First-principles data

tetragonal Ba₂TiS₂Se₂ in I4/mmm, #139 by PET-OMat-S (machine-learned potential) → shear modulus (Hill average) 25.04 GPa, Young's modulus (Hill average) 64.50 GPa, elastic constant C11 94.77 GPa, elastic constant C12 37.75 GPa, elastic constant C13 26.68 GPa, elastic constant C33 86.11 GPa
Fe8SbAs2P in Imm2 by PBEsol+SOC → net moment 1.05 μB per atom
orthorhombic La₂RhAu in Amm2, #38 by PET-MAD-S 1.6 (machine-learned potential) → volume 25.4 Å³ per atom
tetragonal Zn₂GeTe₄ in I-42m, #121 by r²SCAN+D3(BJ)-ATM (remark: doubtful: it includes the strain energy of another functional's geometry) → energy of formation -0.31 eV per atom
Cs2HgF5 in P4/mmm by r2SCAN → volume 23.3 Å³ per atom
tetragonal CaAgMgSi₂ in I-4m2, #119 by MS-PBEl → density of states within about 0.2 eV of the Fermi level 0.191 states/eV per atom
monoclinic AlB₃P₄ in Cm, #8, ε_biax = +0.8% in the (010) plane by HSE06 → calculated smallest direct gap 1.545 eV
tetragonal AgAlSiTe₄ in I-4, #82 by HSE06 → calculated band gap 1.93 eV
tetragonal magnesium germanium arsenide in I-42d, #122 by MS1 → volume 25.0 Å³ per atom
tetragonal Ti₃Zn₂Al in P4/mmm, #123 by r²SCAN+SOC → density of states within about 0.2 eV of the Fermi level 0.918 states/eV per atom
trigonal La₂Au in P-3m1, #164, in the La₂Ir lattice by HSE06 (remark: doubtful) → mean Fermi velocity 2.405 10⁵ m/s
CdZnSe2 in P63mc by r2SCAN → energy of formation -0.78 eV per atom
BeCd4Se3Te2 in Imm2, on the lattice of BeZn4Se3Te2 by r2SCAN (remark: without LO-TO splitting) → top optical phonon 519 cm⁻¹
SrClI in P4/nmm, on the lattice of SrBrI by HSE06 → calculated smallest direct gap 4.757 eV
tetragonal Hf₄RhAg in P4/mmm, #123 by r2SCAN → energy of formation -0.37 eV per atom
hexagonal PtCuAl₂ in P-6m2, #187 by r2SCAN → volume 14.3 Å³ per atom
tetragonal SbSeO in I4/mmm, #139, in the BiSeO lattice by r2SCAN (remark: without LO-TO splitting) → top optical phonon 357 cm⁻¹
tetragonal SrMg₂P₂ in I4/mmm, #139 by HSE06 → calculated band gap 1.24 eV
rhombohedral MgSn₂ in R32, #155, in the MgIn₂ lattice by r2SCAN → mean distance to the nearest neighbour 3.185 Å, mean distance from the Sn site to its 12 nearest neighbours 3.254 Å
Mg3Zn2SeTe4 in R3m by PET-OMAD-S (machine-learned potential) → elastic constant C44 12.37 GPa, Poisson's ratio (Hill average) 0.337, longitudinal speed of sound in a polycrystal 3.691 km/s, transverse speed of sound in a polycrystal 1.830 km/s, elastic Debye temperature 197.2 K
trigonal Cs₂Mg₂Si₂O₇ in P-31m, #162 by r2SCAN → calculated smallest direct gap 5.248 eV
CsZn4BiAs2 in P4/mmm by HSE06 → lowest optical phonon at the zone centre (negative if imaginary) -41.71 cm⁻¹
hexagonal Rb₂NaP in P6₃/mmc, #194, ε_biax = +1.5% in the (0001) plane, all other strains zero by PET-OMAD-S (machine-learned potential) → energy relative to the unstrained cell 1.895 meV/atom, mean in-plane stress, positive in tension 0.576 GPa
tetragonal Li₂HgBr₄ in I-42m, #121, pressure: 1.5 GPa by r²SCAN+D4 → lowest optical phonon at the zone centre (negative if imaginary) 42.33 cm⁻¹, mean electronic relative permittivity 3.606, long-wavelength refractive index (mean over directions) 1.899, birefringence (extraordinary less ordinary index) -0.032